We ran r2SCAN+rVV10 on Sb_5 on clean rutile TiO$_2$(110) (most stable isomer lying flat on the surface) (remark: depends on the slab's thickness) and found that its shortest Sb-Sb distance within the cluster is 2.67 Å, its shortest distance to a surface O atom is 2.02 Å, its net Bader charge on the cluster is 1.00 e, its net Hirshfeld spin moment on the cluster is 0.0 μB and its adhesion energy against the free cluster frozen in this shape (positive if bound) is 2.52 eV.

We ran r2SCAN+rVV10 on Sb_4 on β-Si$_3$N$_4$(10$\bar{1}$0) (4.5 NH$_2$ nm⁻² and 4.5 NH nm⁻²) (most stable structure that is 3D or stands on the surface) and found that its shortest Sb-Sb distance within the cluster is 2.81 Å, its shortest distance to a surface H atom is 3.07 Å, its net Bader charge on the cluster is 0.05 e, its net Hirshfeld spin moment on the cluster is 0.0 μB and its adhesion energy against the free cluster frozen in this shape (positive if bound) is 0.73 eV.

When a 4-atom Sb cluster on bare CoSi$_2$(111), ending in a Si-Co-Si trilayer (most stable structure that is 3D or stands on the surface) is calculated with r2SCAN+rVV10, the shortest Sb-Sb distance within the cluster is 2.87 Å, the shortest distance to a surface Si atom is 2.59 Å, the net Bader charge on the cluster is 0.21 e, the net Hirshfeld spin moment on the cluster is 0.0 μB and the adhesion energy against the free cluster frozen in this shape (positive if bound) is 8.59 eV.

When the clean NiAl(110) surface with an adsorbed Sb_4 cluster (most stable isomer lying flat on the surface) is calculated with r2SCAN+rVV10, the shortest Sb-Sb distance within the cluster is 3.08 Å, the shortest distance to a surface Ni atom is 2.56 Å, the net Bader charge on the cluster is -0.79 e, the net Hirshfeld spin moment on the cluster is 0.0 μB and the adhesion energy against the free cluster frozen in this shape (positive if bound) is 10.14 eV.

We ran r2SCAN+rVV10 on a 5-atom Sb cluster on monolayer MoTe2 (lowest flat-lying form) and found that its shortest Sb-Sb distance within the cluster is 2.68 Å, its shortest distance to a surface Te atom is 3.69 Å, its net Bader charge on the cluster is -0.01 e, its net Hirshfeld spin moment on the cluster is 0.8 μB and its adhesion energy against the free cluster frozen in this shape (positive if bound) is 1.05 eV.